formula	space group	functional	cell volume per atom [Å³/atom]
BiSbSe2S	Pnma	r2SCAN+rVV10	27.3
Hf2N2S	P-3m1	r2SCAN+rVV10	14.1